{"formula": "TiMn₃O₆", "sg": "R3, rhombohedral", "xc": "PET-OMat-S (machine-learned potential)", "elastic constant C44 [GPa]": 52.82, "Poisson's ratio (Hill average)": 0.317, "longitudinal speed of sound in a polycrystal [km/s]": 7.081, "transverse speed of sound in a polycrystal [km/s]": 3.663, "elastic Debye temperature [K]": 548.6}